[r²SCAN] Sn5Ge2Si3 (R3m): wavenumber of the lowest-lying optical phonon at the Brillouin zone centre (negative if imaginary) = 31.02 cm^-1
[r²SCAN] MgScPt (Cmcm), -4.5% (001) biaxial strain: wavenumber of the lowest-lying optical phonon at the Brillouin zone centre (negative if imaginary) = 54.54 cm^-1
[PBEsol] BaCuGe (P-6m2): electron-phonon resistivity at 300 K = 43.0 μΩ-cm
[LDA] Rh2CdIn3 (Fmmm): density of states within about 0.2 eV of the Fermi energy = 0.470 states/eV per atom
[BLYP] Si3CGe2 (I-4m2), uniaxial strain ε = -3.6% along [110]: mean atomic volume = 18.1 A^3/atom
[r²SCAN] Sn2PbSi (P3m1), under 4.5 GPa pressure: density of states within about 0.2 eV of the Fermi energy = 0.163 states/eV per atom
[HSE06] KAgRbIrH6 (F-43m): calculated energy gap = 3.82 eV
[HSE06] In6AlP4As3 (R3m): conduction-band effective mass = 0.07 m_0
[Stillinger-Weber (force field)] Cd3HgZn2Te6 (P3m1): Hill shear modulus = 18.95 GPa, VRH Young's modulus = 50.07 GPa, elastic modulus C11 = 77.91 GPa, elastic modulus C12 = 35.69 GPa, elastic modulus C13 = 30.33 GPa, elastic modulus C33 = 71.78 GPa
[DD-PBE0] Mg2HfO4 (Fd-3m), under 8 GPa pressure: calculated energy gap = 7.36 eV
[rVV10+SOC] Fe3RuCu2Al6 (I4mm): density of states within about 0.4 eV of the Fermi energy = 0.738 states/eV per atom, largest on-site spin moment = 0.742 μB, highest atom-resolved orbital moment m_L in absolute value = 0.039 μB
[optPBE-vdW] Ca3Al2Se6 (R3): mean atomic volume = 28.9 A^3/atom
[PBEsol] AgAlS2 (silver thioaluminate) (C2): calculated density = 3.906 g/cm^3, mean nearest-neighbour (NN) spacing = 2.296 Å, lattice constant a = 8.730 Å, lattice constant b = 8.879 Å, unit-cell parameter c = 5.997 Å, β angle of the conventional unit cell = 133.3 ° [measured: AgAlS2 (chalcopyrite, I-42d): density = 3.94 g/cm³]
[AM05] LiMgBi (R-3m): directionally averaged hole effective mass (harmonic mean) = 0.134 m_0
[r2SCAN+D3(BJ)] Ta3Nb4 (I4/mmm), +0.75% (110) biaxial strain: mean atomic volume = 17.8 A^3/atom
[AM05] CoPt3Si8 (Pm-3m): mean atomic volume = 14.9 A^3/atom
[TM] HfRuVN3 (Imm2), on the lattice of HfTiVN3: density of states within about 0.2 eV of the Fermi energy = 0.583 states/eV per atom, spin polarisation in the vicinity of the Fermi level = 63.14 %, largest on-site spin moment = 1.300 μB
[SevenNet-0 (machine-learned potential)] In3Al2P4Sb (Imm2), uniaxial strain ε = -0.8% along [100]: mean atomic volume = 25.7 A^3/atom
[rev-vdW-DF2] Rb2KIrBr6 (Fm-3m): heat of formation = -1.37 eV per atom
[r²SCAN] ScCu2Sn3 (P6/mmm): wavenumber of the lowest-lying optical phonon at the Brillouin zone centre (negative if imaginary) = -88.41 cm^-1
[LDA] Mg2Y (I4/mmm): density of states within about 0.2 eV of the Fermi energy = 0.926 states/eV per atom, mean magnitude of the group velocity on the Fermi surface = 4.261 10⁵ m/s, Hill shear modulus = 22.77 GPa, VRH Young's modulus = 58.08 GPa, elastic modulus C11 = 61.16 GPa, elastic modulus C12 = 27.99 GPa
[PET-OMat-S (machine-learned potential)] Pd5Cd (P4/mmm): heat of formation = -0.13 eV per atom
[r²SCAN] InGa3Sb3As (Pmm2), uniaxial strain ε = +0.75% along [100]: mean atomic volume = 28.8 A^3/atom
[PBEsol] Zn5S3SeTe (R3m), -1.5% (10-10) biaxial strain (remark: without LO-TO splitting): ω_max(Γ) = 341 cm^-1